DFT results

crystal & space group & case & functional & remark & result \\
\hline
ZrSiP2 & P1 & Te substituting for P (next to 1 Si), 1 in 14 & DFT-r2SCAN & - & density of states N(E) averaged over approximately E_F ± 0.4 eV 0.216 states/eV per atom \\
titanite-type CaGe2O5 & C2/c & - & r2SCAN+D3(BJ) & - & calculated maximum bandgap in the neighbourhood of the Fermi energy 3.471 eV; calculated HOMO-LUMO energy gap ΔE_HL 3.471 eV \\
Mo2SSe3 & - & freestanding sheet & r2SCAN+D3(BJ) & doubtful & E_vac − E_CBM 4.23 eV \\
Fe4Pd4Ni5 & I4/m & (100) facet, d_slab = 9.4 Å & DFT-PBEsol & - & electron work function 4.64 eV \\
Ag2CuSn & Pmmn & (100) facet, d_slab = 4.6 Å & DFT-r2SCAN & - & mean NN distance 2.780 Å; separation of the film's two opposite outermost atomic planes 2.676 Å; shortest interatomic distance d_min 2.770 Å \\
RbAuI4O12 & C2 & neutral gold on the iodine site (site 1 of 2), 36-atom simulation cell & DFT-r2SCAN & - & mean outward NN displacement Δr around the defect -0.088 Å; maximum atomic displacement in the host lattice 0.804 Å \\
Be2Zn3Se5 & R3m & - & DFT-HSE06 & - & a 3.875 Å; c 47.76 Å; D_calc 4.886 g cm⁻³; mean NN distance 2.332 Å; shortest interatomic distance d_min 2.215 Å \\
La3Zn2Sn2 & Immm & (010) facet, d_slab = 9.0 Å & DFT-PBEsol & - & surface energy 1.12 J m⁻² \\
TaMoN & P4/nmm & substitutional silver impurity at the molybdenum site, 25% Ag doping & rev-vdW-DF2 & - & density of states N(E) averaged over approximately E_F ± 0.4 eV 0.431 states/eV per atom \\
MnCu4S5 & I-4 & (100) facet, d_slab = 4.0 Å & DFT-HSE06 & doubtful & electron work function 5.76 eV \\
ScGe2Sb3Te8 & Cm & sheet, 1 layer & DFT-HSE06 & doubtful & VBM depth below vacuum 4.65 eV \\
Mn2Ge & I4/mmm & (001) surface, 12.3 Å film & DFT-PBEsol & - & density of states N(E) averaged over approximately E_F ± 0.2 eV 0.904 states/eV per atom; spin polarization P close to the Fermi level 25.71 %; maximum atom-resolved spin moment 2.510 μ_B \\
In3Ga3S2Te4 & Cm & freestanding sheet, 3 monolayers & DFT (LDA) & - & calculated band gap E_g 0.98 eV \\
L21 MnCo2Si & - & substitutional palladium impurity at the cobalt site, sublattice concentration 1/16 & DFT (LDA) & - & density of states N(E) averaged over approximately E_F ± 0.4 eV 0.585 states/eV per atom; spin polarization P close to the Fermi level 0.78 %; net μ_spin per cell 40.69 μ_B; maximum atom-resolved spin moment 2.986 μ_B \\
X1-Lu2SiO5 & - & substitutional gallium impurity at the silicon site, sublattice concentration 1/4 & DFT-PBEsol & - & energy of substitution 5.42 eV \\
Ru2Ir2Co & R3m & (11-20) facet, d_slab = 5.3 Å & DFT-r2SCAN & doubtful & density of states N(E) averaged over approximately E_F ± 0.2 eV 1.040 states/eV per atom; spin polarization P close to the Fermi level -12.08 %; maximum atom-resolved spin moment 2.090 μ_B \\